crystal & space group & method & result \\
\hline
trigonal Cl$_6$Cs$_2$Pu & P$\bar{3}$m1 & HSE06 & calculated band gap 2.7 eV \\
tetragonal ordered MgTe$_{0.5}$S$_{0.5}$ & I$\bar{4}$2d & r²SCAN+rVV10 & bulk modulus 49 GPa \\
BaSrYBiO6 & P222 & r²SCAN & nearest neighbours (Bi–O) 2.09 Å; nearest neighbours (Y–O) 2.21 Å; nearest neighbours (Sr–O) 2.56 Å; nearest neighbours (Ba–O) 2.72 Å \\
orthorhombic La$_2$OS$_2$ & Cmc2$_1$ & r²SCAN & formation energy -3.0 eV per atom \\
tetragonal Ag$_4$GaInLi$_2$ & P4/mmm & r²SCAN & plasma frequency 7.72 eV; rms Fermi velocity 12.1 ×10⁵ m/s; resistivity times mean free path 10.3 ×10⁻¹⁶ Ω m²; lowest plasma frequency 7.40 eV; highest plasma frequency 7.88 eV; resistivity times mean free path along best axis 9.80 ×10⁻¹⁶ Ω m² \\
monoclinic Hf$_5$P$_6$ & C2/m & r²SCAN & interband ε2 (0.5 eV) 19; interband ε2 (0.75 eV) 12; interband ε2 (1 eV) 10; interband ε2 (1.25 eV) 9.2; interband ε2 (1.5 eV) 12; interband ε2 (2 eV) 10 \\
RhPd6Ag & C2/m & r²SCAN & magnetic moment 0.4 μB per atom \\
Zr2Te & Pnma & r²SCAN & elastic constant (C11) 174 GPa; elastic constant (C12) 84.8 GPa; elastic constant (C13) 73.6 GPa; elastic constant (C22) 151 GPa; elastic constant (C23) 88.6 GPa; elastic constant (C33) 178 GPa \\
Hg3(AsO4)2 & P21/c & r²SCAN & nearest neighbours (As–O) 1.66 Å; nearest neighbours (Hg–O) 2.06 Å \\
monoclinic Pt$_5$Rh$_2$ & C2/m & r²SCAN & calculated band gap 0.0 eV \\
tetragonal BiMn$_2$Pt$_9$ & P4/mmm & r²SCAN & volume 16 Å³ per atom \\
orthorhombic La$_5$ScZn$_6$ & Immm & r²SCAN & magnetic moment 0.0 μB per atom \\